Simulation summary

Crystal	Space group	System	Method	Remark	Result
aqueous cleavage of the Si-O bond of SiF-O at a bridgehead of the cage Si(OSiH2O)3SiH (a cluster model of SiO2) by HF with H3O⁺	-	associative reaction path, 1 M etchant as a preformed complex, 3 added explicit waters	ωB97M-V/SMD//B3LYP-D4	this method missed its lab check	electronic energy of the product complex relative to the isolated reactants -55.8 kJ/mol
cubic calcium fluoride (CaF2)	Fm-3m, cubic	Se(F) center	DFT (r2SCAN)	-	number of unpaired electrons (q = +5) 0.0; number of unpaired electrons (q = +3) 0.0; number of unpaired electrons (q = +2) 1; number of unpaired electrons (q = +1) 0.0; number of unpaired electrons (q = 0) 1; number of unpaired electrons (q = -1) 0.0
AlH2Cl adsorbed on Al/Cu-terminated θ-CuAl2(101)	-	-	RPBE//rev-vdW-DF2	the same calculation in rev-vdW-DF2 missed its lab check	ΔE_ads (negative for stable adsorption) -1.04 eV; formation energy w.r.t. Al(s) + HCl(g) + H2(g) -1.24 eV
α-Al2O3	R-3c	Ga on Al's site next to La on Al's site, in its lowest form at each charge	DD-r²SCAN	not checked against measurements	relaxation volume at charge +1, Fermi level at the top of the valence band 21.6 Å^3; defect relaxation volume in charge state +1 at EF = E_CBM 29.6 Å^3
Ti at a Σ = 13 (510)[001] symmetric tilt GB in face-centred cubic Al	-	Γ = 1/1.22 atoms/nm²	RPBE	only its sign in r2SCAN was checked against measurements; may depend on the cell's size	Rice-Wang ΔW_sep per solute, no solute migration to a better surface site after cleavage (< 0 embrittling) 1.12 eV
aqueous H2O attack, assisted by H3PO4, on the Si-O bond of the Si(CH2Cl)(CH3)2-OSiH3 cluster (silylated oxide or low-k film model)	-	3 extra explicit H2O, [etchant] = 1 M, direct route, no adduct	LC-ωPBE-D3(BJ)/SMD//B3LYP-D4	this method missed its lab check	activation free energy at 25 °C (largest rise from the reactants or any earlier minimum) 102.8 kJ/mol; log10 of the pseudo-first-order Eyring rate constant per bond in s⁻¹ at 25 °C and 1 mol/L etchant -5.2
aqueous species Au(C2H3O2)2⁻	-	linear, singlet, ligand bound by 2 carboxyl O; ligand, in any protonation state: acetate	ωB97M-V/SMD//B3LYP-D4 with 12 explicit outer waters	-	total IAO charge on the outer water molecules -0.31 e
clean W(110) + 7.1 Cl/nm²	-	recoil ejection of WCl2 from the surface, outward normal recoil on the WCl2 moiety as a whole, bridging ligands shared with neighbours included, surface coordination 10 W-W/4 Cl-W, W 1.93 Å down from the highest atom, 0.85 nm² surface cell, 0 K, 11.87 eV, one trajectory	r²SCAN molecular dynamics	-	sphere-integrated magnetic moment on the WCl2 fragment after 207.97 fs 3.11 μ_B; sphere-integrated magnetic moment on the WCl2 fragment after 283.88 fs 3.25 μ_B
Cl-terminated Si(100)-(2×1) (one Cl per dimer atom)	-	etch step Cl2(g) → Cl (held as an anion, near the surface but with no covalent bond to it) + Cl (on the site's own Si and its neighbour Si), with the surface's Si-Si parted (the first reaction of Cl2 near the Si-Ge back bond of (*Ge)(*Si)(*SiCl)SiCl; Ge in place of one of the site's Si neighbours), A_cell = 1.18 nm²	HSE06-D3(BJ)//r²SCAN+rVV10 with a ωB97M-V cluster correction	not checked against measurements	E_ads of the reactant (negative if bound) -0.16 eV; reaction energy ΔEr (product relative to isolated reactants) 0.11 eV
Ge dangling bond with mixed back-bonding (two Si, one Ge) near SiO2-covered relaxed Si0.5Ge0.5(001)	-	1.4 Å into the Si0.5Ge0.5 from interface 1, total charge 0, reaction: Ge-H + H2O → Ge-OH + H2	r²SCAN + transition-state theory with a kT/h prefactor	one path at one site in one model; not checked against measurements	log10 of the ZPE-corrected forward rate constant in s⁻¹ at 125 °C -4.6; log10 of the ZPE-corrected forward rate constant in s⁻¹ at 400 °C 2.8; zero-point-corrected log10 of the reverse reaction rate in s⁻¹ at 125 °C -1.3; zero-point-corrected log10 of the reverse reaction rate in s⁻¹ at 400 °C 4.7
Rh(CH2CHCH2)(CH2CHCH) on Al/Rh-terminated RhAl(110) in the presence of preadsorbed iodine (3.0 × 10¹⁴ atoms/cm²)	-	slab cell with a surface area of 1.01 nm²	optB88-vdW//rev-vdW-DF2	the same calculation in rev-vdW-DF2 missed its lab check on clean surfaces	formation energy w.r.t. Rh(s) + CH4(g) + H2(g) 5.27 eV; adsorption energy relative to that on the clean surface (positive = destabilized) 0.24 eV
HF attack on a GeH2(SiH3)-OH cluster representing SiGe with Ge–O bond rupture in aqueous medium	-	3 additional explicit water molecules, 1 M etchant, associative mechanism	DLPNO-CCSD(T)/CBS//B3LYP-D4 plus ωB97M-V/SMD solvation	this method missed its lab check	log10 of the pseudo-first-order Eyring rate constant per bond in s⁻¹ at 25 °C and 1 mol/L etchant -1.6
hydroxylated α-cristobalite SiO2(101) (single silanols, 4.9 OH/nm²)	-	C atom (in C5H14OSbSeSi; bonded to 3 H and Si; one of 3 alike) of the adsorbed product of the step O-Sb(OEt)2* + Se(SiMe3)2 → O-Sb(OEt)(Se(SiMe3))* + SiMe3(OEt) (earlier: Sb(OEt)3 binds at O-H and loses OEt as EtOH), areal coverage of 0.61 per square nanometer	r²SCAN ΔSCF on r²SCAN+rVV10 geometries	not checked against measurements; the product may have lower forms; less sure, as electrons probably drifted into a level that the hole pulls down	core-level C 1s binding-energy shift (relative to C bonded to 3 H and Si in gaseous Se(SiMe3)2) 0.02 eV; final-state (screening) part of the C 1s shift (relative to C bonded to 3 H and Si in gaseous Se(SiMe3)2) -0.48 eV
Ni(CH2CHCH2)2(ads) on (Al,Ni)-terminated NiAl(110) with CH3(ads) already present at 6.4 nm⁻²	-	slab cell with a surface area of 0.94 nm²	rev-vdW-DF2	-	sum of net atomic Bader charges over the adsorbate -0.03 e; change in surface work function after adsorption -0.01 eV; wavenumber of the stiffest harmonic adsorbate mode 3110 cm^-1
free-standing (110) slab of zinc blende (F-43m) ZnO, 10 cation layers thick	-	indexed with a = 4.5 Å, b = 4.5 Å, c = 4.5 Å, (2×2) slab, each surface with 6 adsorbed H2O per 58 Å²	r²SCAN+rVV10	not checked against measurements	ECN of cation layer 1 from each surface, averaged over the two sides 4.8; ECN of cation layer 2 from each surface, averaged over the two sides 4.0; ECN of cation layer 3 from each surface, averaged over the two sides 4.0; ECN of cation layer 4 from each surface, averaged over the two sides 4.0; ECN of cation layer 5 from each surface, averaged over the two sides 4.0
amorphous mixed oxide of indium, gallium and zinc in the atomic proportions 3:1:2	-	O atom (bonded to 2 In and 2 Zn; 2.82 Å from the defect) at an O vacancy holding one H (charge -1; as H on metal; the missing O was bonded to 3 In; nearest metals In at 1.9 Å, In at 2.2 Å, In at 2.2 Å, Zn at 3.5 Å and Zn at 3.5 Å)	LAK on r²SCAN geometries	such values missed their lab check; a learned potential made the glass; it may ionize in a larger cell; metals trap two of the electrons, and in HSE06 such forms are almost never as stable as charge +1; includes a lasting rearrangement of the glass	electric quadrupole coupling constant C_Q of the O-17 nucleus 1.67 MHz